Computed values

r2SCAN predicts that the N interstitial at a (101) twin boundary in C54-phase TiSi2 (solute density 2.49 per nm², axis labels chosen so that a < b < c) has a minimum N–Si separation of 1.85 Å, a minimum N–Ti separation of 2.10 Å, a Bader charge on the nitrogen solute of -2.38 e and a GB expansion along the plane normal, referenced to the clean GB of 0.13 Å.

r2SCAN predicts that N at the asymmetric 104° grain boundary (2 -3 5)/(-1 0 -1) in MnP-type NiSi (lowest arrangement found, 3.16 solute atoms per nm²) (remark: the solute changed the boundary's structure; a lower structure may exist; may depend on the cell's size) has a minimum N–Si separation of 1.67 Å, an average Bader charge of the N solute atoms of -2.33 e and an average volume of Voronoi cells centered on N solute atoms of 10.4 Å^3.